First-principles data

Task: estimate the r2SCAN ΔSCF on r2SCAN+rVV10 geometries result for an O atom (bonded to H and O; donating an H bond to O) of intact adsorbed H2O2 on OH-terminated m-HfO₂(1̄11) (terminal OH: 2.3 nm⁻², bridging OH: 2.3 nm⁻²) (surface coverage 0.76 nm⁻²) (remark: its lab check passed, but had no case like this; less sure, as electrons probably drifted into a level that the hole pulls down).
Answer: oxygen 1s ionisation energy referred to the adsorbate-free surface's vacuum level after calibration against a single measured line 538.46 eV, O 1s CLS relative to the substrate component 3.25 eV and O 1s final-state shift vs. the substrate line 1.40 eV

Q: What does PBEsol ΔSCF on r2SCAN+rVV10 geometries give for an O atom (in C7H12HfNO2; bonded to H, O and Hf; donating an H bond to O) of the adsorbed product of the step O-Hf(C5H5)(NMe2)2* + H2O2 → O-Hf(C5H5)(NMe2)(OOH)* + HNMe2 (earlier: HfCp(NMe2)3 binds at O-H and loses NMe2 as HNMe2) on (101) surface of α-cristobalite SiO₂ with a single-silanol density of 4.9 nm⁻² (surface coverage 0.61 nm⁻²) (remark: its lab check passed, but had no case like this; the product may have lower forms; less sure, as electrons probably drifted into a level that the hole pulls down)?
A: The oxygen 1s ionisation energy referred to the adsorbate-free surface's vacuum level after calibration against a single measured line is 538.90 eV and the O 1s CLS relative to the substrate component is 0.96 eV.

Q: What does PBEsol ΔSCF on r2SCAN+rVV10 geometries give for a surface O atom (bonded to 3 Al; accepting an H bond from O; 2.9 Å below the adsorbate-free surface's top heavy atom) beside reacted SiHCl3 (split into Cl2H2OSi (with OH from the slab, with no bond to the surface) and Cl (on Al)) on OH-terminated amorphous Al₂O₃ (7.2 OH nm⁻²) (surface coverage 0.90 nm⁻²) (remark: its lab check passed, but had no case like this; one small patch, and a learned potential made the glass; the surface is metastable, as it has a lower form; other products may be lower)?
A: The oxygen 1s ionisation energy referred to the adsorbate-free surface's vacuum level after calibration against a single measured line is 535.84 eV and the O 1s CLS relative to the substrate component is -0.20 eV.

Task: estimate the PBEsol ΔSCF on r2SCAN+rVV10 geometries result for a surface O atom (bonded to 2 H and Zn; donating an H bond to Cl, donating an H bond to O; 0.2 Å below the adsorbate-free surface's top heavy atom) beside reacted HCl (split into Cl (on In) and H (on O)) on OH-terminated amorphous InGaZnO₄ (6.9 OH nm⁻²) (surface coverage 0.86 nm⁻²) (remark: its lab check passed, but had no case like this; one small patch, and a learned potential made the glass; the surface is metastable, as it has a lower form; other products may be lower).
Answer: oxygen 1s ionisation energy referred to the adsorbate-free surface's vacuum level after calibration against a single measured line 537.30 eV and O 1s CLS relative to the substrate component 2.66 eV

Q: What does PBEsol ΔSCF on r2SCAN+rVV10 geometries give for a surface O atom (bonded to Ir, and to Si of the adsorbate; 0.8 Å above the adsorbate-free surface's top heavy atom) beside reacted SiCl4 (split into Cl3Si (on Ir and O) and Cl (on Ir)) on Ir(111) with one fcc-bound O atom per four top-layer Ir atoms (2×2 periodicity) (surface coverage 0.98 nm⁻²) (remark: its lab check passed, but had no case like this; other products may be lower)?
A: The O 1s XPS peak position on a Fermi-referenced binding-energy scale calibrated with one measured line is 530.06 eV.